Computed values

Calculations on Hg_Hf in monoclinic hafnium oxide in P2_1/c (net spin 1 μB at charge -3 and 0 μB at charge -4, in a metastable form at charge -4) with r2SCAN (remark: one charge is never the lowest (negative U); one vibration describes it poorly; the host also self-traps holes; such barriers missed their lab check, and real ones can be far lower) yield a classical barrier for hole capture at charge state -4 (configuration-coordinate diagram) of 2.26 eV.